First-principles data

When Al3Zr12Sc in P4/mmm, No. 123 is calculated with r²SCAN, the density of states within about 0.4 eV of the Fermi energy is 0.993 states/eV per atom.

We ran MACE-MPA-0 (machine-learned potential) on Sn2Ni3Sc2 in Cm, No. 8 and found that its mean atomic volume is 17 Å3/atom.

When Pb on the Ge site (site 1 of 3) in Sn2Ge3S2Se3 in Cm, No. 8 (1 out of 9) is calculated with HSE06 (remark: doubtful: it includes the strain energy of another functional's geometry), the energy of substitution is -0.8 eV.

We ran PBEsol on Y2BaO4 in Fd-3m, No. 227 and found that its theoretical energy gap is 3.3 eV.

We ran RS-DDH on a neutral As-on-Al antisite (site 2 of 3) in Al3Ga2In3As8 in Cm, No. 8 (supercell of 48 atoms) and found that its theoretical largest eigenvalue gap in the neighborhood of the Fermi level is 0.921 eV and its theoretical E_LUMO − E_HOMO is 0.921 eV.

We ran HSE12s on the (11-20) surface of KCuTe in P63/mmc (4.4 Å film) and found that its E_vac − E_CBM is 1.9 eV.

When the FrAsSe3(1 0 0) surface in P21, No. 4 (4.9 Å thin film) is calculated with r²SCAN, the specific surface energy is 0.3 J m⁻².

When Mg on the Ti site in Rh7Ti in Fm-3m, No. 225 (1 out of 4) is calculated with r2SCAN+SOC, the density of states within about 0.4 eV of the Fermi energy is 0.961 states/eV per atom.

When Bi on the Zr site (next to 2 S and 4 Se) in Zr3HfS3Se5 in Cm, No. 8 (1 out of 6) is calculated with LDA (remark: doubtful), the total spin moment m_s of the cell is 0.000 Bohr magnetons and the largest local spin magnetic moment μ_spin is 0.000 Bohr magnetons.

When Mo on the Ge site in A15-type V3Ge (1 out of 8) is calculated with r²SCAN, the density of states within about 0.4 eV of the Fermi energy is 1.060 states/eV per atom.

We ran HSE06 on a neutral V vacancy in VPd2NiGe2 in P-4m2 (24-atom cell) and found that its density of states within about 0.4 eV of the Fermi energy is 0.281 states/eV per atom, its spin polarization around the Fermi energy is -30.86 %, its total spin moment m_s of the cell is 11.23 Bohr magnetons and its largest local spin magnetic moment μ_spin is 2.365 Bohr magnetons.

We ran r2SCAN-L on MgHfAs2 in R3m and found that its density of states within about 0.2 eV of the Fermi energy is 0.201 states/eV per atom and its mean Fermi speed is 5.416 10⁵ m/s.